First-principles data

Crystal	Case	Theory	Remark	Initial-state EB(defective) − EB(pristine) for C 1s, averaged over 2 atoms 3.1 Å from the defect center [eV]	Initial-state EB(defective) − EB(pristine) for Si 2p, averaged over 2 atoms 3.3 Å from the defect center [eV]	Initial-state EB(defective) − EB(pristine) for C 1s, averaged over 2 atoms 3.5 Å from the defect center [eV]	Initial-state EB(defective) − EB(pristine) for C 1s, averaged over 2 atoms 3.7 Å from the defect center [eV]	Initial-state EB(defective) − EB(pristine) for Si 2p, averaged over 2 atoms 4.2 Å from the defect center [eV]
4H-CSi	As incorporated on the Si sublattice complexed with O incorporated on the C sublattice, polytype 4H, defect charge +1, positions: C (4-fold Si coordination, 1.88-1.90 Å) and Si (4-fold C coordination, 1.88-1.89 Å)	DFT (r2SCAN)	such values missed their lab check	0.69	0.40	0.40	0.29	0.35